The (001) facet of MoTa₆ (space group I4/mmm) (11.5 Å film) was studied in PBEsol+DMFT, where its largest lasting moment of a d shell in the paramagnet equals 0.087 μB, its largest instantaneous moment of a d shell equals 1.722 μB and its mass enhancement of the quasiparticles equals 1.020.